Computed values

| crystal | case | method | remark | mean Bader charge of Tb [e] | mean Bader charge of Hf [e] | mean Bader charge of Zr [e] | mean Bader charge of O [e] |
|---|---|---|---|---|---|---|---|
| tetragonal (P42/nmc) Hf0.5Zr0.5O2 with Tb on 12.5% of the cation sites and compensating vacancies on 3.12% of the O sites | stress-free, one quasi-random Hf14Zr14Tb4O62 cell | r²SCAN+rVV10 | the tetragonal cell is distorted, and is tetragonal only on average; nearer to cubic than to tetragonal | 2.22 | 2.73 | 2.70 | -1.37 |